Computed values

Within GGA-PBE, the YScAlN3(11-20) surface (P3m1) (thickness t = 4.8 Å) is found to have an electron affinity of 2.50 eV. A neutral Si vacancy in HfGeSi4N8 (I-4) (28-atom cell) was studied in GGA-PBEsol, where its net spin moment of the cell equals 4 μB and its largest spin moment on one atom equals 0.517 μB. Within PET-MAD-S 1.6 (machine-learned potential), In2Ga2AlAs5 (R3m) (remark: without LO-TO splitting) is found to have a highest zone-center phonon of 370 cm-1. Within GGA-PBE, the TiPd2Zn(110) surface (P4/mmm) (thickness t = 4.6 Å) is found to have a density of states within about 0.2 eV of the Fermi level of 0.744 states/eV per atom. Within MACE-MPA-0 (machine-learned potential), La2ScTl9 (P-3m1) is found to have a volume of 28.2 Å³/atom. Within r²SCAN+D3(BJ), a 2D sheet of GeAsSe (Pnna) (2 ML) is found to have an electron effective mass of 0.70 m_e. the C54 TiSi2(010) surface (thickness t = 4.1 Å) was studied in GGA-PBEsol, where its mean distance to the nearest neighbour equals 2.462 Å, its distance between the film's outermost nuclei equals 3.027 Å and its shortest distance between two atoms equals 2.439 Å. ordered Mg0.5Zn0.5F2 (I4_1md) was studied in SevenNet-l3i5+D3(BJ) (machine-learned potential), where its shear modulus (Hill average) equals 40.93 GPa, its Young's modulus (Hill average) equals 108.0 GPa, its highest zone-centre vibration of the computed cell equals 504.3 cm⁻¹, its energy of mixing from MgF2 and ZnF2 in the P42/mnm structure equals 3.029 meV/atom, its Poisson's ratio (Hill average) equals 0.319 and its longitudinal speed of sound in a polycrystal equals 6.222 km/s. HfZr2N3 (P-3m1) was studied in PET-OMAD-S (machine-learned potential), where its bulk modulus equals 251 GPa. A (100) film of Pt2NiTe3 (about 8 Å thick (on the ordered crystal's own axes)) was studied in GGA-PBE, where its density of states within about 0.2 eV of the Fermi level equals 0.524 states/eV per atom. Within PET-OMat-S (machine-learned potential), IrCuAl4 (I422) is found to have a lowest optical phonon at the zone centre (negative if imaginary) of 114.2 cm⁻¹. A 2D sheet of SiS2 (P2_1/c) (2 ML) was studied in r²SCAN+rVV10, where its theoretical smallest direct gap equals 3.811 eV.